Calculations on a surface Hf atom (bonded to 3 O and 4 F, and to S of the adsorbate; 2.1 Å below the adsorbate-free surface's top heavy atom) beside intact adsorbed BuSH on F-terminated m-HfO2(-111) (18.3 F nm⁻²) (adsorbed at a surface density of 0.76 × 10¹⁴ per cm²) with r2SCAN on r2SCAN+rVV10 geometries (remark: the surface is metastable, as it has a lower form; a bond of the surface opens) yield an initial-state Bader charge of Hf (no core hole) of 2.68 e.